Computed values

crystal; symmetry; system; method; theoretical largest energy gap near the Fermi level [eV]; theoretical energy gap between occupied and unoccupied states [eV]
cubic MgCdGa₄O₈; No. 216; neutral vacant gallium site (Va_Ga), 28 atoms per supercell; PBE+D3(BJ); 1.645; 0.000